DFT results

Rh₇Pt₅ (C2/m), point defect Au(Pt) (next to 3 Pt and 9 Rh), with 6.67% gold by SG4 → DOS near EF (about ±0.4 eV) 1.533 states/eV per atom
NiSe (P-3m1), sheet, 2 layers by r2SCAN → workfunction 4.84 eV
Mg₃Ir₂RhSn₃ (P6̄2m), point defect V(Ir)⁰, relative to the pure elements, supercell of 27 atoms by PBEsol → ΔEf 1.25 eV
FeCoHfSi2 (I-4m2), Mn substituting for Co, 1 in 5 by PBEsol → DOS near EF (about ±0.4 eV) 0.607 states/eV per atom, near-EF spin polarization -7.48 %, net magnetic moment of the simulation cell (spin only) 2.407 μB, highest spin magnetic moment among all atomic sites 1.659 μB
Ti2Ta2Zn (Fmmm), (010) surface, 4.3 Å film by r2SCAN → workfunction 4.26 eV
MgTi (P4/nmm) by r2SCAN → lattice constant a 2.882 Å, unit-cell parameter c 9.360 Å, ρ 3.083 g/cm^3, average nearest-neighbor distance 2.848 Å, smallest interatomic separation 2.814 Å
YPt₂Ga, (101̄0) slab, around 11 Å in thickness, indices relative to the ordered structure's axes by r2SCAN → DOS near EF (about ±0.2 eV) 0.453 states/eV per atom
FePt₅Zn₄ (P4/mmm) by MACE-MPA-0 (machine-learned potential) → C44 81.48 GPa, Poisson's ratio (Voigt–Reuss–Hill average) 0.329, polycrystalline longitudinal elastic wave velocity vl 4.307 km s⁻¹, transverse elastic wave velocity in the polycrystal 2.173 km s⁻¹, θD^el 297.8 K
Fe₉Al₇In₅ (P1) by r2SCAN → E_f -0.04 eV atom⁻¹
Zr4CN3 (P-1), neutral C-on-N antisite (site 3 of 3), 32-atom cell by r2SCAN → average outward displacement of the defect's nearest neighbors -0.017 Å, largest displacement magnitude among host-lattice atoms 0.027 Å
ZrNi₂Cu (100) (I4/mmm), 3.8 Å thick film by r2SCAN → DOS near EF (about ±0.2 eV) 1.041 states/eV per atom
InNiO₃ (001) (Pnma), 5.1 Å thick film by HSE06 → net magnetic moment μ 0.20 μ_B/atom
Sc₂MoO₆ (P4₂/mnm) by HISS → calculated smallest direct gap 3.749 eV, hole conductivity effective mass (directional harmonic mean) 1.967 mₑ
BaMg₆Ag₃Au (P6̄m2) by LDA (remark: doubtful: it includes the strain energy of another functional's geometry) → mixing enthalpy with respect to P6̄m2 BaMg₆Ag₄ and P6̄m2 BaMg₆Au₄ -11.39 meV atom⁻¹
CdZnS2 (Cm), (010) surface, 5.9 Å film by HSE06 → ionization energy 6.54 eV
Ta₃Al, (010) slab, around 10 Å in thickness, indices relative to the ordered structure's axes by TM → DOS near EF (about ±0.2 eV) 0.888 states/eV per atom